DFT results

With r2SCAN+U+rVV10 shifted to the HSE06 gap, we obtain for Ra2VBr6 (space group P21/c, #14) a long-wavelength index of refraction of 1.87, a high-frequency dielectric constant ε∞ of 3.48, a refractive index at 589 nm of 1.90, a Δn(λ → ∞) of 0.016, a 589 nm birefringence of 0.017 and a V-number of 36. With r2SCAN+U shifted to the HSE06 gap, we obtain for Pr2CoPtO6 (space group P21/c, #14) a long-wavelength index of refraction of 2.33, a high-frequency dielectric constant ε∞ of 5.41, a refractive index at 589 nm of 2.42, a Δn(λ → ∞) of 0.035, a 589 nm birefringence of 0.041 and a V-number of 17. With r2SCAN+U shifted to the HSE06 gap, we obtain for HgNiGe2O6 (space group C2/c) a long-wavelength index of refraction of 1.96, a high-frequency dielectric constant ε∞ of 3.82, a refractive index at 589 nm of 2.00, a Δn(λ → ∞) of 0.093, a 589 nm birefringence of 0.099 and a V-number of 26. Calculations on TlSnVI6 (space group P312, #149) with r2SCAN+U+rVV10 shifted to the HSE06 gap yield a long-wavelength index of refraction of 2.66, a high-frequency dielectric constant ε∞ of 7.07, a refractive index at 589 nm of 2.43, a Δn(λ → ∞) of 0.165, a 589 nm birefringence of 0.015 and a photon energy at which the direct absorption coefficient reaches 1 μm⁻¹ of 0.79 eV. Calculations on BiCuMo2O8 (space group P1, #1) with r2SCAN shifted to the HSE06 gap+SOC yield a long-wavelength index of refraction of 2.68, a high-frequency dielectric constant ε∞ of 7.19, a refractive index at 589 nm of 3.19, a Δn(λ → ∞) of 0.564, a 589 nm birefringence of 1.059 and a photon energy at which the direct absorption coefficient reaches 1 μm⁻¹ of 1.83 eV. Calculations on Rb2TlCl3 (space group Immm, #71) with r2SCAN+rVV10 shifted to the HSE06 gap yield a long-wavelength index of refraction of 1.72, a high-frequency dielectric constant ε∞ of 2.97, a refractive index at 589 nm of 1.76, a Δn(λ → ∞) of 0.022, a 589 nm birefringence of 0.029 and a V-number of 27. With r2SCAN+rVV10 shifted to the HSE06 gap, we obtain for YTeBr (space group Pmmn, #59) a long-wavelength index of refraction of 2.39, a high-frequency dielectric constant ε∞ of 5.72, a refractive index at 589 nm of 2.63, a Δn(λ → ∞) of 0.311, a 589 nm birefringence of 0.502 and a photon energy at which the direct absorption coefficient reaches 1 μm⁻¹ of 2.78 eV. Calculations on BaLaCuSeS2 (space group Cmcm) with r2SCAN+rVV10 shifted to the HSE06 gap yield a long-wavelength index of refraction of 2.43, a high-frequency dielectric constant ε∞ of 5.91, a refractive index at 589 nm of 2.60, a Δn(λ → ∞) of 0.100, a 589 nm birefringence of 0.114 and a photon energy at which the direct absorption coefficient reaches 1 μm⁻¹ of 2.61 eV. Calculations on Na2Pb3PaSe6 (space group C2/m, #12) with r2SCAN+rVV10 shifted to the HSE06 gap yield a long-wavelength index of refraction of 2.66, a high-frequency dielectric constant ε∞ of 7.05, a refractive index at 589 nm of 2.83, a Δn(λ → ∞) of 0.109, a 589 nm birefringence of 0.139 and a photon energy at which the direct absorption coefficient reaches 1 μm⁻¹ of 3.43 eV. With r2SCAN shifted to the HSE06 gap, we obtain for vysotskite (PdS) (space group P42/m, #84) a long-wavelength index of refraction of 3.89, a high-frequency dielectric constant ε∞ of 15.1, a refractive index at 589 nm of 4.88, a Δn(λ → ∞) of 0.231, a 589 nm birefringence of 0.793 and a photon energy at which the direct absorption coefficient reaches 1 μm⁻¹ of 1.07 eV. Calculations on Tl2TeCl6 (space group Fm-3m, #225) with r2SCAN+rVV10 shifted to the HSE06 gap yield a long-wavelength index of refraction of 2.22, a high-frequency dielectric constant ε∞ of 4.91, a refractive index at 589 nm of 2.34, a V-number of 12, a photon energy at which the direct absorption coefficient reaches 1 μm⁻¹ of 3.36 eV and a calculated onset energy in excess of the band gap Eg of 0.26 eV. With r2SCAN shifted to the HSE06 gap, we obtain for Na2SrCeF8 (space group I-4m2, #119) a long-wavelength index of refraction of 1.53, a high-frequency dielectric constant ε∞ of 2.34, a refractive index at 589 nm of 1.55, a Δn(λ → ∞) of 0.006, a 589 nm birefringence of 0.007 and a V-number of 35. With r2SCAN+U shifted to the HSE06 gap, we obtain for Cs2UBr5Cl (space group I4mm, #107) a long-wavelength index of refraction of 1.76, a high-frequency dielectric constant ε∞ of 3.09, a refractive index at 589 nm of 1.79, a Δn(λ → ∞) of 0.010, a 589 nm birefringence of 0.012 and a V-number of 28. Calculations on TlHoGeBr6 (space group P312) with r2SCAN+rVV10 shifted to the HSE06 gap yield a long-wavelength index of refraction of 2.07, a high-frequency dielectric constant ε∞ of 4.29, a refractive index at 589 nm of 2.16, a Δn(λ → ∞) of 0.030, a 589 nm birefringence of 0.038 and a V-number of 16. Calculations on Rb2AuCl (space group Cmcm, #63) with r2SCAN+rVV10 shifted to the HSE06 gap yield a long-wavelength index of refraction of 2.21, a high-frequency dielectric constant ε∞ of 4.89, a refractive index at 589 nm of 2.37, a Δn(λ → ∞) of 0.529, a 589 nm birefringence of 0.317 and a photon energy at which the direct absorption coefficient reaches 1 μm⁻¹ of 1.64 eV. With r2SCAN+rVV10 shifted to the HSE06 gap, we obtain for KNaPaTe3 (space group P21/m) a long-wavelength index of refraction of 2.38, a high-frequency dielectric constant ε∞ of 5.68, a refractive index at 589 nm of 2.59, a Δn(λ → ∞) of 0.158, a 589 nm birefringence of 0.257 and a photon energy at which the direct absorption coefficient reaches 1 μm⁻¹ of 2.14 eV. With r2SCAN+U shifted to the HSE06 gap, we obtain for Li2PbNiO4 (space group Imma, #74) a long-wavelength index of refraction of 2.07, a high-frequency dielectric constant ε∞ of 4.29, a refractive index at 589 nm of 2.14, a Δn(λ → ∞) of 0.078, a 589 nm birefringence of 0.086 and a photon energy at which the direct absorption coefficient reaches 1 μm⁻¹ of 3.40 eV. With r2SCAN shifted to the HSE06 gap+SOC, we obtain for BaPbCl4 (space group P4/mmm, #123) a long-wavelength index of refraction of 1.91, a high-frequency dielectric constant ε∞ of 3.67, a refractive index at 589 nm of 1.97, a Δn(λ → ∞) of 0.007, a 589 nm birefringence of 0.009 and a V-number of 23. Calculations on Cs2V2O5 (space group C2/m, #12) with r2SCAN+U shifted to the HSE06 gap yield a long-wavelength index of refraction of 1.93, a high-frequency dielectric constant ε∞ of 3.73, a refractive index at 589 nm of 1.99, a Δn(λ → ∞) of 0.078, a 589 nm birefringence of 0.052 and a V-number of 19. Measurements on CeO2 (Fm-3m) find a refractive index of 2.2 (fluorite, infrared) and an electronic permittivity of 5.31 (fluorite). With r2SCAN shifted to the HSE06 gap, we obtain for ceria (CeO2) a long-wavelength index of refraction of 2.39, a high-frequency dielectric constant ε∞ of 5.74, a refractive index at 589 nm of 2.53, a V-number of 13, a photon energy at which the direct absorption coefficient reaches 1 μm⁻¹ of 3.69 eV and a calculated onset energy in excess of the band gap Eg of 0.17 eV. With r2SCAN shifted to the HSE06 gap+SOC, we obtain for SrBi2ZrO6 (space group R3, #146) a long-wavelength index of refraction of 2.27, a high-frequency dielectric constant ε∞ of 5.14, a refractive index at 589 nm of 2.38, a Δn(λ → ∞) of 0.071, a 589 nm birefringence of 0.093 and a V-number of 15. With r2SCAN+rVV10 shifted to the HSE06 gap, we obtain for C15H13Cl3N3NdO (space group P-1, #2) a long-wavelength index of refraction of 1.87, a high-frequency dielectric constant ε∞ of 3.51, a refractive index at 589 nm of 1.95, a Δn(λ → ∞) of 0.394, a 589 nm birefringence of 0.489 and a V-number of 13. Calculations on CsUH2Cl8 (space group P-1, #2) with r2SCAN+rVV10 shifted to the HSE06 gap yield a long-wavelength index of refraction of 1.72, a high-frequency dielectric constant ε∞ of 2.97, a refractive index at 589 nm of 1.75, a Δn(λ → ∞) of 0.051, a 589 nm birefringence of 0.054 and a V-number of 33. With r2SCAN+rVV10 shifted to the HSE06 gap, we obtain for Cs4HTeI (space group I4mm, #107) a long-wavelength index of refraction of 1.88, a high-frequency dielectric constant ε∞ of 3.53, a refractive index at 589 nm of 1.97, a Δn(λ → ∞) of 0.007, a 589 nm birefringence of 0.006 and a V-number of 11. With r2SCAN+U shifted to the HSE06 gap, we obtain for Mn3FeCr8O16 (space group Cm, #8) a long-wavelength index of refraction of 2.15, a high-frequency dielectric constant ε∞ of 4.61, a refractive index at 589 nm of 2.22, a Δn(λ → ∞) of 0.017, a 589 nm birefringence of 0.028 and a V-number of 19. Calculations on UO2Br (space group Cmcm, #63) with r2SCAN+rVV10 shifted to the HSE06 gap yield a long-wavelength index of refraction of 2.10, a high-frequency dielectric constant ε∞ of 4.42, a refractive index at 589 nm of 2.18, a Δn(λ → ∞) of 0.143, a 589 nm birefringence of 0.195 and a V-number of 17. Calculations on SrEuH2Cl2 (space group P4mm, #99) with r2SCAN shifted to the HSE06 gap yield a long-wavelength index of refraction of 1.87, a high-frequency dielectric constant ε∞ of 3.48, a refractive index at 589 nm of 1.92, a Δn(λ → ∞) of 0.025, a 589 nm birefringence of 0.037 and a photon energy at which the direct absorption coefficient reaches 1 μm⁻¹ of 2.79 eV. Calculations on CaCmV2O6 (space group Pc, #7) with r2SCAN+U shifted to the HSE06 gap yield a long-wavelength index of refraction of 2.62, a high-frequency dielectric constant ε∞ of 6.84, a refractive index at 589 nm of 2.56, a Δn(λ → ∞) of 0.263, a 589 nm birefringence of 0.241 and a photon energy at which the direct absorption coefficient reaches 1 μm⁻¹ of 1.86 eV. Calculations on Sr2MnTe2F2 (space group P-4m2, #115) with r2SCAN shifted to the HSE06 gap yield a long-wavelength index of refraction of 2.24, a high-frequency dielectric constant ε∞ of 5.02, a refractive index at 589 nm of 2.39, a Δn(λ → ∞) of 0.098, a 589 nm birefringence of 0.155 and a V-number of 9.4. With r2SCAN shifted to the HSE06 gap, we obtain for NaTlCa2O4 (space group Imma, #74) a long-wavelength index of refraction of 2.03, a high-frequency dielectric constant ε∞ of 4.10, a refractive index at 589 nm of 2.11, a Δn(λ → ∞) of 0.118, a 589 nm birefringence of 0.136 and a V-number of 14. With r2SCAN+U shifted to the HSE06 gap, we obtain for LiBiNiF6 (space group P42nm, #102) a long-wavelength index of refraction of 1.63, a high-frequency dielectric constant ε∞ of 2.65, a refractive index at 589 nm of 1.65, a Δn(λ → ∞) of 0.038, a 589 nm birefringence of 0.038 and a V-number of 43. With r2SCAN shifted to the HSE06 gap, we obtain for LiSrAl3N4 (space group P-1, #2) a long-wavelength index of refraction of 2.08, a high-frequency dielectric constant ε∞ of 4.33, a refractive index at 589 nm of 2.13, a Δn(λ → ∞) of 0.049, a 589 nm birefringence of 0.059 and a V-number of 30.